Simulation summary

Compound & Case & Theory & Remark & Result \\
\hline
gaseous BH2(SiMe3)⁻ & doublet, anion of: (trimethylsilyl)borane & ωB97X-D3(BJ) & - & centre-to-ligand B–H distance 1.218 Å; B–Si separation 1.963 Å; H–B–H valence angle 118 deg; bond angle ∠(H–B–Si) 121 deg \\
m-phase Hf$_{0.5}$Zr$_{0.5}$O$_2$ (P21/c) with a titanium content of 12.5% of all cations & stress-free, one quasi-random Hf14Zr14Ti4O64 cell & HSE06 & - & mean static k value at fixed strain 20.8; smallest principal component of the clamped static dielectric tensor 16.4; ε$_2$^S (static, ε$_1$^S ≤ ε$_2$^S ≤ ε$_3$^S, principal values) 21.8; maximum principal value of the clamped static dielectric tensor (constant strain) 24.1 \\
monoclinic HfO$_2$ & N-N pair (N$_{\mathrm{i}}$–N$_{\mathrm{i}}$), charge +4, Ci symmetry, local vibrational mode: the 2nd highest of 5, shared by the defect's N and N & r2SCAN & its lab check passed, but had no case like this & harmonic wavenumber shift Δν for double ¹⁵N-for-¹⁴N substitution of the defect's two nitrogen atoms -20.8 cm⁻¹ \\
alpha-AlF$_3$(11$\bar{2}$0) & reaction Al* + 3 F* + 2 Hacac(g) → Al vacancy + AlF(acac)2(g) + 2 HF(g) at a top Al atom (originally bonded to 5 F), 1.39 nm² cell & r2SCAN+rVV10 & this method missed its lab check on which materials etch & overall energy of reaction per atom etched 3.17 eV \\